DFT results

| Compound | Space group | Case | Theory | V/N [Å³/atom] |
|---|---|---|---|---|
| LaNiHgSi | Cmmm, orthorhombic | -1% (001) biaxial strain | DFT (PBE) | 20.6 |